DFT results

HfTaMn2 (P4/mmm, #123) by DFT-PBEsol -> theoretical bandgap 0.0 eV
cesium borohydride, slab model of the (001) surface, thickness: approx. 14 Å, indexing: ordered cell by GW (G0W0@PBEsol) (remark: doubtful) -> theoretical bandgap 8.6 eV
Cd2STe (Pmn21), (100) surface, 8.7 Å film by HSEsol -> theoretical bandgap 2.3 eV
La4RhIn (C2/c, #15) by hybrid DFT (HSE06) -> theoretical bandgap 0.0 eV
LaScZn2 (P4/mmm) by hybrid DFT (HSE06) -> theoretical bandgap 0.0 eV
Rh2Pd13 (P-1, #2) by DFT (r2SCAN) -> theoretical bandgap 0.0 eV
In2SiS3 (P-1), sheet, 2 layers by hybrid DFT (HSE06) -> theoretical bandgap 2.5 eV
AlSiCN (P3m1, #156) by hybrid DFT (HSE06) -> theoretical bandgap 4.4 eV
(001) Pd4Al surface (P2_13, #198), 6.6 Å thick film by DFT (LDA) -> theoretical bandgap 0.0 eV
Ca2AuBi (Fm-3m, #225) by hybrid DFT (HSE06) (remark: doubtful: the gap is so narrow that the bands may be crossed or inverted) -> theoretical bandgap 0.1 eV
Na2Li2ZrS2O2 (C2/m, #12) by hybrid DFT (HSE06) -> theoretical bandgap 2.6 eV
In2Te, slab model of the (110) surface, around 12 Å in thickness by hybrid DFT (HSE06) -> theoretical bandgap 0.0 eV
Cu3Sn, slab model of the (111) surface, approximately 9 Å thick, with Pt on the outermost Sn sites by DFT-PBEsol -> theoretical bandgap 0.0 eV
(100) GaAlSb2 surface (Pmn2_1, #31), 4.3 Å thick film by GW (G0W0@r2SCAN) -> theoretical bandgap 2.7 eV
Co2Ni3As2, slab model of the (010) surface, ≈11-Å-thick layer with the outermost Co substituted by Ru, indices in the ordered crystal's lattice basis by hybrid DFT (HSE06) -> theoretical bandgap 0.0 eV
(110) RhCu surface (I4_1/amd, #141), 11.7 Å thick film by hybrid DFT (HSE06) -> theoretical bandgap 0.0 eV